Calculated properties

With r2SCAN+rVV10//rev-vdW-DF2, we obtain for the reaction H2* → 2 H* on Rh(211) precovered with 2.8 CH2CHCH2 per nm² (1.07 nm² cell) (remark: the same calculation in rev-vdW-DF2 missed its lab check on clean surfaces' barriers; an adsorbed state may be short-lived; it may split as it lands; the barrier may be too high, as the path starts above the reactants' lowest state; the slab's lower magnetic state isn't used) an ETS − EIS, with the adsorbed reactant as initial state of 0.22 eV.
Calculations on the surface reaction HCOOH_ads → COOH_ads + H_ads on Ir(111) with 2.9 × 10¹⁴ cm⁻² of preadsorbed PF3 (supercell area of 1.03 nm²) with optB88-vdW//rev-vdW-DF2 (remark: the same calculation in rev-vdW-DF2 missed its lab check on clean surfaces' barriers) yield an ETS − EIS, with the adsorbed reactant as initial state of 0.66 eV, a reverse reaction barrier with respect to separately adsorbed products of 1.34 eV and an ETS(covered) − ETS(clean), both relative to the gas phase of -0.10 eV.
Calculations on the surface reaction MoOF4_ads → MoOF3_ads + F_ads on Mo(110) with 10.7 × 10¹⁴ cm⁻² of preadsorbed O (supercell area of 1.12 nm²) with RPBE//rev-vdW-DF2 (remark: the layer rearranges into a higher form than its reference, and a lower one may exist; an adsorbed state may be short-lived; the layer has a lower arrangement that the search missed; the reactant is unbound in this method, so this means little) yield an ETS − EIS, with the adsorbed reactant as initial state of 0.08 eV.
Calculations on the reaction H2* → 2 H* on Ru(0001) precovered with 6.9 CH3 per nm² (1.02 nm² cell) with RPBE//rev-vdW-DF2 yield an ETS − EIS, with the adsorbed reactant as initial state of 0.02 eV, a reverse reaction barrier with respect to separately adsorbed products of 0.31 eV, an apparent activation energy relative to the gas-phase reactant of -0.09 eV and an ETS(covered) − ETS(clean), both relative to the gas phase of 0.16 eV.
Calculations on the reaction Al(C2H5)2(EtCp)* → Al(C2H5)(EtCp)* + C2H5* on Al/Ru-terminated RuAl(110) with RPBE//rev-vdW-DF2 (remark: an adsorbate's ring lies on the surface, and has nearly left its metal; the top lies below the separated reactants or products) yield an ETS − EIS, with the adsorbed reactant as initial state of -0.20 eV.